Calculated properties

According to OFR2, tetragonal Pt₅Mg in P4/mmm has an E_form of -0.28 eV atom⁻¹.

According to HSE06, cubic Au₂ZnGe in Fm-3m (remark: doubtful: it includes the strain energy of another functional's geometry) has an E_form of 0.07 eV atom⁻¹.